Computed values

Calculations on Pt<sub>5</sub>GaBi [P4/mmm] with HISS yield a DOS near E<sub>F</sub> (about ±0.4 eV) of 0.195 states/eV per atom.
Calculations on AuSb [Pnma] with r²SCAN (remark: doubtful) yield a DOS near E<sub>F</sub> (about ±0.4 eV) of 0.471 states/eV per atom.
Calculations on the neutral point defect Hf<sub>i</sub> in HfNbNiSi<sub>2</sub> [C2/m] (supercell of 30 atoms) with r2SCAN+SOC yield a DOS near E<sub>F</sub> (about ±0.4 eV) of 0.423 states/eV per atom.
Calculations on the point defect Ti<sub>Ca</sub> (next to 6 As and 6 Cu) in Ca<sub>3</sub>Cu<sub>2</sub>Ni<sub>2</sub>As<sub>4</sub> [P-3m1] (1 of 9 replaced) with r2SCAN+rVV10 yield a DOS near E<sub>F</sub> (about ±0.4 eV) of 0.419 states/eV per atom, a DOS spin polarization near E<sub>F</sub> of 15.36 %, a net magnetic moment of the simulation cell (spin only) of 1.205 μ_B and a largest single-site spin moment (m<sub>max</sub>) of 1.303 μ_B.
Calculations on the neutral point defect Va<sub>Pt</sub> (next to 1 Al, 2 Ge, 4 Pt and 4 Sc) in Sc<sub>2</sub>Pt<sub>4</sub>AlGe [Amm2] (supercell of 24 atoms) with rSCAN yield a DOS near E<sub>F</sub> (about ±0.4 eV) of 0.330 states/eV per atom.
Calculations on the neutral point defect Va<sub>V</sub> in Nb<sub>3</sub>V<sub>2</sub>N<sub>5</sub> [P-6m2] (supercell of 40 atoms) with r²SCAN yield a DOS near E<sub>F</sub> (about ±0.4 eV) of 0.267 states/eV per atom, a DOS spin polarization near E<sub>F</sub> of 28.18 %, a net magnetic moment of the simulation cell (spin only) of 1.54 μ_B and a largest single-site spin moment (m<sub>max</sub>) of 0.507 μ_B.
Calculations on CuMnTe<sub>2</sub> [P-4m2] with MS-B86bl yield a DOS near E<sub>F</sub> (about ±0.4 eV) of 0.461 states/eV per atom, a DOS spin polarization near E<sub>F</sub> of 61.55 % and a largest single-site spin moment (m<sub>max</sub>) of 4.165 μ_B.
With HISS, we obtain for the neutral point defect Sc<sub>Pt</sub> in CaScPt<sub>2</sub>Ga<sub>2</sub> [P-3m1] (supercell of 36 atoms) a DOS near E<sub>F</sub> (about ±0.4 eV) of 0.442 states/eV per atom.
With r2SCAN+rVV10, we obtain for the point defect Sc<sub>In</sub> (site 1 of 2) in In<sub>3</sub>Te<sub>4</sub> [R-3m] (16.7% Sc-doped) a DOS near E<sub>F</sub> (about ±0.4 eV) of 0.314 states/eV per atom.
With HSE, we obtain for YAu5 [F-43m] a DOS near E<sub>F</sub> (about ±0.4 eV) of 0.439 states/eV per atom.
With vdW-DF2, we obtain for a neutral Mo-on-Nb antisite in NbW4Mo5 [P4/mmm] (40-atom cell) a DOS near E<sub>F</sub> (about ±0.4 eV) of 0.550 states/eV per atom.
Calculations on the point defect Al<sub>V</sub> in L12 VCo<sub>3</sub> (1 of 8 replaced) with MS-PBEl yield a DOS near E<sub>F</sub> (about ±0.4 eV) of 0.692 states/eV per atom.
With r²SCAN, we obtain for Hf5Zn2Al [Fmmm] a DOS near E<sub>F</sub> (about ±0.4 eV) of 0.763 states/eV per atom.
Calculations on the point defect Cu<sub>Pt</sub> (site 1 of 3) in Y<sub>2</sub>Pt<sub>4</sub>Al<sub>3</sub>Sn [C222] (1 of 12 replaced) with r²SCAN yield a DOS near E<sub>F</sub> (about ±0.4 eV) of 0.445 states/eV per atom.
Calculations on the neutral point defect Ru<sub>Ti</sub> (next to 4 Mo and 4 Ru) in Ti<sub>4</sub>MoRu<sub>3</sub> [P4/mmm] (supercell of 32 atoms) with r2SCAN+rVV10 yield a DOS near E<sub>F</sub> (about ±0.4 eV) of 0.473 states/eV per atom.
With LDA, we obtain for Ga<sub>3</sub>N<sub>2</sub>P [P3m1] a DOS near E<sub>F</sub> (about ±0.4 eV) of 0.063 states/eV per atom.